Calculated properties

PBE gives Al2Sc2InYN6 [No. 5] an excess enthalpy over a mechanical mixture of Imm2 YScAlN3 and Imm2 InScAlN3 of -11.67 meV per atom and an orientationally averaged effective hole mass (harmonic average) of 0.443 m₀.